{"formula": "pristine surface of amorphous InGaZnO4", "case": "C atom (in C10H30N5Ta; bonded to 3 H and N; one of 10 alike) of reacted Ta(NMe2)5 (split into C8H24N4Ta (on Ga and O) and C2H6N (on Ga)), coverage 0.86 per nm²", "xc": "HSE06 ΔSCF on r2SCAN+rVV10 geometries", "remark": "its lab check passed, but had no case like this; one small patch, and a learned potential made the glass; other products may be lower", "EB(C 1s) (adsorbate-free surface E_vac = 0, calibrated to one experimental line) [eV]": 291.29}
{"formula": "a-SiO2 (4.1 OH/nm²)", "case": "reaction Ru(tmm)(CO)3 → Ru(tmm)(CO)2* + CO (Ru(tmm)(CO)3 = tricarbonyl(trimethylenemethane)ruthenium) at a full inhibitor layer of butanoic acid (bound by nPrCOOH + OH* → C4H7O2* + H2O; 3.4 per nm²), 1.45 nm² cell", "xc": "ωB97M-V//r2SCAN+rVV10", "remark": "not checked against measurements; an unconfirmed saddle; one patch of a glass that a learned potential made; the slab has a lower form", "ETS relative to the separated reactants [eV]": 0.95, "reaction barrier from the adsorbed state [eV]": 1.71, "ΔETS = ETS(with inhibitor) − ETS(without inhibitor), best site on each surface [eV]": 0.11}